Within r²SCAN+rVV10, the (0001) surface of Ta3AsS6 (P6322) is found to have an ionization energy of 4.38 eV.